* monoclinic gallium sesquioxide, point defect Pb_Ga, charge 0, spin 1/2, on the Ga site with 6 O at a mean 2.00 Å, about Cs symmetry, nucleus: Pb with 6 O at 2.19 to 2.35 Å, part of the defect and with the most spin: DD-PBE0 on HSE06 geometries (remark: this charge is never the stable one; the isotropic part lacks core polarization) isotropic ²⁰⁷Pb hyperfine coupling a 40424 MHz, axial ²⁰⁷Pb hyperfine coupling b (A∥ = a + 2b) -11.8 MHz